DFT results

Formula & Space group & Method & Result \\
\hline
Ga$_{3}$Ti$_{2}$Zr$_{3}$ & P6$_{3}$/mcm & r²SCAN & unscreened Drude plasma energy 2.12 eV; smallest principal value of unscreened ħω_p 1.83 eV; lowest plasmon energy 16.29 eV; total solar absorptance of an opaque surface 46 %; luminous transmittance of a 10 nm thick film 23 %; spectral width of the hyperbolic regime 0.00 eV \\
B$_{4}$Cr$_{3}$Ta$_{2}$ & P2$_{1}$/c & r²SCAN & unscreened Drude plasma energy 3.20 eV; smallest principal value of unscreened ħω_p 2.95 eV; total solar absorptance of an opaque surface 42 %; luminous transmittance of a 10 nm thick film 24 %; spectral width of the hyperbolic regime 0.00 eV; average interband ε₂ between 800 and 2500 nm 47 \\
Ba2InSn3 & Cm & r²SCAN & unscreened Drude plasma energy 2.87 eV; smallest principal value of unscreened ħω_p 2.65 eV; lowest plasmon energy 10.25 eV; total solar absorptance of an opaque surface 57 %; luminous transmittance of a 10 nm thick film 26 %; spectral width of the hyperbolic regime 0.00 eV \\
Ag$_{2}$Ca$_{4}$Pd & R$\bar{3}$m & r²SCAN & unscreened Drude plasma energy 3.65 eV; smallest principal value of unscreened ħω_p 3.46 eV; lowest plasmon energy 9.81 eV; Q$_{LSP}$ (−ε′/ε″) at 633 nm 1.1; total solar absorptance of an opaque surface 30 %; luminous transmittance of a 10 nm thick film 49 % \\
InIr$_{2}$Sc$_{3}$ & P4/mmm & r²SCAN & unscreened Drude plasma energy 3.78 eV; smallest principal value of unscreened ħω_p 3.48 eV; lowest plasmon energy 12.31 eV; Q$_{LSP}$ (−ε′/ε″) at 633 nm 0.19; total solar absorptance of an opaque surface 44 %; luminous transmittance of a 10 nm thick film 31 % \\
KAu5 & P6/mmm & r²SCAN & unscreened Drude plasma energy 5.58 eV; smallest principal value of unscreened ħω_p 4.90 eV; total solar absorptance of an opaque surface 41 %; luminous transmittance of a 10 nm thick film 33 %; spectral width of the hyperbolic regime 0.39 eV; average interband ε₂ between 800 and 2500 nm 10 \\
Sr2Ni3GaGe4 & P-4m2 & r²SCAN & unscreened Drude plasma energy 4.58 eV; smallest principal value of unscreened ħω_p 3.32 eV; lowest plasmon energy 14.40 eV; Q$_{LSP}$ (−ε′/ε″) at 633 nm 0.31; total solar absorptance of an opaque surface 42 %; luminous transmittance of a 10 nm thick film 39 % \\
Hf$_{4}$Sc$_{4}$Zr & C2/m & r²SCAN & unscreened Drude plasma energy 2.53 eV; smallest principal value of unscreened ħω_p 1.64 eV; lowest plasmon energy 15.07 eV; total solar absorptance of an opaque surface 42 %; luminous transmittance of a 10 nm thick film 21 %; spectral width of the hyperbolic regime 0.00 eV \\
GaIn$_{5}$Zn & C2/c & r²SCAN & unscreened Drude plasma energy 7.17 eV; smallest principal value of unscreened ħω_p 6.62 eV; lowest plasmon energy 11.32 eV; Q$_{LSP}$ (−ε′/ε″) at 633 nm 2.5; total solar absorptance of an opaque surface 10 %; luminous transmittance of a 10 nm thick film 14 % \\
Ta4W3Mn & P4/mmm & r²SCAN & unscreened Drude plasma energy 6.48 eV; smallest principal value of unscreened ħω_p 5.50 eV; lowest plasmon energy 23.88 eV; Q$_{LSP}$ (−ε′/ε″) at 633 nm 0.06; total solar absorptance of an opaque surface 37 %; luminous transmittance of a 10 nm thick film 23 % \\
AsSe$_{3}$Y$_{4}$ & Cmmm & r²SCAN & unscreened Drude plasma energy 4.60 eV; smallest principal value of unscreened ħω_p 4.30 eV; lowest plasmon energy 2.18 eV; width of the transparency window above the plasmon 0.00 eV; Q$_{LSP}$ (−ε′/ε″) at 633 nm 1.2; total solar absorptance of an opaque surface 42 % \\
NiGe (nickel monogermanide) & C2/m & r²SCAN & unscreened Drude plasma energy 4.74 eV; smallest principal value of unscreened ħω_p 3.35 eV; lowest plasmon energy 19.04 eV; Q$_{LSP}$ (−ε′/ε″) at 633 nm 0.08; total solar absorptance of an opaque surface 42 %; luminous transmittance of a 10 nm thick film 27 % \\
Y6MgZn & I4/mmm & r²SCAN & unscreened Drude plasma energy 2.34 eV; smallest principal value of unscreened ħω_p 0.98 eV; lowest plasmon energy 12.24 eV; Q$_{LSP}$ (−ε′/ε″) at 633 nm 0.15; total solar absorptance of an opaque surface 45 %; luminous transmittance of a 10 nm thick film 33 % \\
FeLa$_{2}$NZn & P4/mmm & r²SCAN & unscreened Drude plasma energy 2.90 eV; smallest principal value of unscreened ħω_p 2.84 eV; lowest plasmon energy 12.19 eV; Q$_{LSP}$ (−ε′/ε″) at 633 nm 0.29; total solar absorptance of an opaque surface 41 %; luminous transmittance of a 10 nm thick film 30 % \\
Sc3C2Sb & P63/mmc & r²SCAN & unscreened Drude plasma energy 4.64 eV; smallest principal value of unscreened ħω_p 0.67 eV; lowest plasmon energy 13.21 eV; total solar absorptance of an opaque surface 49 %; luminous transmittance of a 10 nm thick film 32 %; spectral width of the hyperbolic regime 0.64 eV \\
As$_{5}$HfSc$_{4}$ & Immm & r²SCAN & unscreened Drude plasma energy 3.46 eV; smallest principal value of unscreened ħω_p 2.89 eV; lowest plasmon energy 17.78 eV; total solar absorptance of an opaque surface 58 %; luminous transmittance of a 10 nm thick film 32 %; spectral width of the hyperbolic regime 0.00 eV \\
AsPd$_{8}$Zn$_{2}$ & Immm & r²SCAN & unscreened Drude plasma energy 4.30 eV; smallest principal value of unscreened ħω_p 3.99 eV; Q$_{LSP}$ (−ε′/ε″) at 633 nm 0.39; total solar absorptance of an opaque surface 37 %; luminous transmittance of a 10 nm thick film 25 %; spectral width of the hyperbolic regime 0.00 eV \\
Ca$_{3}$MgZn$_{3}$ & C2/m & r²SCAN & unscreened Drude plasma energy 4.06 eV; smallest principal value of unscreened ħω_p 3.38 eV; lowest plasmon energy 10.71 eV; Q$_{LSP}$ (−ε′/ε″) at 633 nm 1.7; total solar absorptance of an opaque surface 22 %; luminous transmittance of a 10 nm thick film 46 % \\
Ga$_{3}$Y$_{3}$Zn$_{8}$ & Immm & r²SCAN & unscreened Drude plasma energy 4.30 eV; smallest principal value of unscreened ħω_p 3.35 eV; lowest plasmon energy 13.57 eV; Q$_{LSP}$ (−ε′/ε″) at 633 nm 0.33; total solar absorptance of an opaque surface 36 %; luminous transmittance of a 10 nm thick film 22 % \\
CHf$_{2}$ & Fd$\bar{3}$m & r²SCAN & unscreened Drude plasma energy 2.79 eV; lowest plasmon energy 17.13 eV; Q$_{LSP}$ (−ε′/ε″) at 633 nm 0.05; total solar absorptance of an opaque surface 46 %; luminous transmittance of a 10 nm thick film 31 %; average interband ε₂ between 800 and 2500 nm 36 \\
In$_{5}$Y$_{6}$Zn & Cmmm & r²SCAN & unscreened Drude plasma energy 3.14 eV; smallest principal value of unscreened ħω_p 2.88 eV; lowest plasmon energy 12.52 eV; Q$_{LSP}$ (−ε′/ε″) at 633 nm 0.14; total solar absorptance of an opaque surface 41 %; luminous transmittance of a 10 nm thick film 19 % \\
Mn2TiGa & P4/mmm & r²SCAN & unscreened Drude plasma energy 3.38 eV; smallest principal value of unscreened ħω_p 2.67 eV; lowest plasmon energy 18.19 eV; total solar absorptance of an opaque surface 43 %; luminous transmittance of a 10 nm thick film 22 %; spectral width of the hyperbolic regime 0.00 eV \\
BPt$_{2}$ & P6$_{3}$/mmc & r²SCAN & unscreened Drude plasma energy 5.96 eV; smallest principal value of unscreened ħω_p 5.65 eV; Q$_{LSP}$ (−ε′/ε″) at 633 nm 0.19; total solar absorptance of an opaque surface 37 %; luminous transmittance of a 10 nm thick film 29 %; average interband ε₂ between 800 and 2500 nm 32 \\
Sc (scandium) & P6$_{3}$/mmc & r²SCAN & unscreened Drude plasma energy 2.70 eV; smallest principal value of unscreened ħω_p 2.05 eV; lowest plasmon energy 7.47 eV; Q$_{LSP}$ (−ε′/ε″) at 633 nm 0.15; total solar absorptance of an opaque surface 45 %; luminous transmittance of a 10 nm thick film 32 % \\